First-principles data

crystal; symmetry; case; theory; result
rhombohedral ordered In0.5Al0.5Te; R-3m, #166; -; PW91; "average DOS within approximately ±0.2 eV of the Fermi level 0.179 states/eV per atom; avg. Fermi velocity vF 6.869 10⁵ m/s"
VNi3Te8; -; sheet, +1.5% biaxial strain in its plane; DFT-PBEsol; calculated E_gap 0.0 eV
trigonal ordered WSnSe0.5Te3.5; P3m1, #156; -; vdW-DF2; average DOS within approximately ±0.4 eV of the Fermi level 0.404 states/eV per atom
cubic ordered Cd0.75Zn0.25S; P-43m, #215; -; PET-OMat-S (machine-learned potential); cell volume per atom 25 Å^3/atom